When B2 ScRh (Pm-3m) (r2SCAN structure) is calculated with r2SCAN, the ρ₀λ product (constant mean free path approximation) is 17.4 ×10⁻¹⁶ Ω m². We ran r2SCAN on rock-salt NbC (Fm-3m) (r2SCAN structure) and found that its ρ₀λ product (constant mean free path approximation) is 7.16 ×10⁻¹⁶ Ω m². When Ni2Si (Pnma) is calculated with TASK (remark: not checked against measurements), the ρ₀λ product along a (constant mean free path approximation) is 10.5 ×10⁻¹⁶ Ω m², the b-axis ρ₀λ figure of merit in the constant-mean-free-path approximation is 11.2 ×10⁻¹⁶ Ω m², the ρ₀λ product along c (constant mean free path approximation) is 12.4 ×10⁻¹⁶ Ω m² and the ρλ averaged over directions at constant λ is 11.3 ×10⁻¹⁶ Ω m². We ran RPBE on intermetallic LiPt (P-6m2) (remark: not checked against measurements) and found that its ρ₀λ product along a (constant mean free path approximation) is 7.33 ×10⁻¹⁶ Ω m², its ρ₀λ product along c (constant mean free path approximation) is 32.5 ×10⁻¹⁶ Ω m² and its ρλ averaged over directions at constant λ is 9.88 ×10⁻¹⁶ Ω m². We ran r2SCAN on intermetallic Ca2Pd2In (C2/c) (r2SCAN structure, axes b < c < a) and found that its ratio λ/⟨σ⟩ of mean free path to direction-averaged conductivity (constant λ) is 32.2 ×10⁻¹⁶ Ω m². We ran LAK on D022 Al3Hf (r2SCAN structure) and found that its ρ₀λ product along a (constant mean free path approximation) is 14.8 ×10⁻¹⁶ Ω m², its ρ₀λ product along c (constant mean free path approximation) is 15.9 ×10⁻¹⁶ Ω m² and its ratio λ/⟨σ⟩ of mean free path to direction-averaged conductivity (constant λ) is 15.1 ×10⁻¹⁶ Ω m². When the silver bismuth sulfide AgBi6S9 (C2/m) (r2SCAN structure, axes b < a < c) is calculated with r2SCAN (remark: without dispersion, so weakly bound layers or chains may lie too far apart), the ratio λ/⟨σ⟩ of mean free path to direction-averaged conductivity (constant λ) is 66.8 ×10⁻¹⁶ Ω m². When the zirconium telluride ZrTe (P-6m2) (r2SCAN structure) is calculated with HSE06 (remark: its Fermi surface is small, so slight doping could change this greatly), the ρ₀λ product along a (constant mean free path approximation) is 187 ×10⁻¹⁶ Ω m², the ρ₀λ product along c (constant mean free path approximation) is 130 ×10⁻¹⁶ Ω m² and the ratio λ/⟨σ⟩ of mean free path to direction-averaged conductivity (constant λ) is 163 ×10⁻¹⁶ Ω m². When D022 Al3Ta (D022 structure) is calculated with r2SCAN (remark: not checked against measurements), the ρ₀λ product along a (constant mean free path approximation) is 65.5 ×10⁻¹⁶ Ω m², the ρ₀λ product along c (constant mean free path approximation) is 48.5 ×10⁻¹⁶ Ω m² and the ρλ averaged over directions at constant λ is 58.6 ×10⁻¹⁶ Ω m². When inverse perovskite Ca3TlN (r2SCAN structure) is calculated with HSE06, the ρ₀λ product (constant mean free path approximation) is 17.0 ×10⁻¹⁶ Ω m². When CaPd2Si2 (I4/mmm) (r2SCAN structure) is calculated with HSE06, the ρ₀λ product along a (constant mean free path approximation) is 11.1 ×10⁻¹⁶ Ω m², the ρ₀λ product along c (constant mean free path approximation) is 11.4 ×10⁻¹⁶ Ω m² and the ratio λ/⟨σ⟩ of mean free path to direction-averaged conductivity (constant λ) is 11.2 ×10⁻¹⁶ Ω m². We ran HSE06 on the lanthanum iridium silicide LaIrSi (P2_13) (r2SCAN structure) and found that its ρ₀λ product (constant mean free path approximation) is 34.6 ×10⁻¹⁶ Ω m².